DFT-r2SCAN run on CuPd₂Zn in Fm3̄m, #225 finished: lattice constant a = 6.001 Å, density = 10.51 g/cm³, mean distance to the nearest neighbour = 2.598 Å, shortest distance from Cu to its first shell of neighbours = 2.598 Å, longest distance from Cu to its first shell of neighbours = 2.598 Å